With BLYP, we obtain for Sr2CaMg3 (P4/mmm) a mean atomic volume of 36 Å3/atom.
Calculations on ordered In0.5Al0.25Ga0.25Se (Cm, no. 8) with PET-OMAD-S+D3(BJ) (machine-learned potential) (remark: doubtful: it relaxed to a cell whose proportions differ from the given one's by over 8%) yield a B0 of 31 GPa.